Simulation summary

Q: What does PBEsol ΔSCF on r2SCAN+rVV10 geometries give for a surface Cu atom (bonded to 9 Cu, and to C of the adsorbate; 0.2 Å above the adsorbate-free surface's top heavy atom; one of 2 alike) beside the adsorbed product of the step Mo(CO)6 → Mo(CO)5* + CO* on bare Cu(111) (coverage 1.14 per nm²) (remark: its lab check passed, but had no case like this; the product may have lower forms)?
A: The Fermi-referenced Cu 2p3/2 XPS binding energy calibrated to a single measured peak is 932.64 eV and the Cu 2p3/2 core-level shift with respect to the substrate line is -0.17 eV.